| Crystal | Symmetry | Theory | Remark | Lowest optical-branch frequency at the BZ center (negative for an imaginary mode) [cm⁻¹] |
|---|---|---|---|---|
| Co2 Mn1 Ni1 | I4/mmm, No. 139 | SevenNet-0 (machine-learned potential) | doubtful: it relaxed to a cell whose proportions differ from the given one's by over 8% | 137.2 |